Simulation summary

With GGA-PBEsol, we obtain for Bi2 In2 S1 [R-3m, rhombohedral] a V/N of 26.8 Å^3/atom.
Calculations on beta-Sn [I41/amd, tetragonal] (biaxially strained by +1.6% in the (100) plane) with GFN1-xTB (tight binding) (remark: doubtful) yield a strain energy E_s of -127.8 meV per atom and a ⟨σ_∥⟩ (tension positive) of -6.139 GPa.